formula & space group & functional & result \\
\hline
hafnium indium carbide (Hf2InC) & R-3m & PBEsol & ab-plane ρ × λ 14.71 10⁻¹⁶ Ω m²; ρλ along the c-axis 65.16 10⁻¹⁶ Ω m²; ΔE (vs. P63/mmc phase) 23.85 meV per atom \\
intermetallic ZrTiAg & P4/mmm & PBEsol & ab-plane ρ × λ 18.37 10⁻¹⁶ Ω m²; ρλ along the c-axis 14.61 10⁻¹⁶ Ω m²; Voigt-Reuss-Hill Poisson ratio ν_VRH 0.344; polycrystalline longitudinal sound velocity 4.818 km s⁻¹; transverse sound velocity v_t of the polycrystalline aggregate 2.348 km s⁻¹; elastic Debye temperature θ_D 296.6 K \\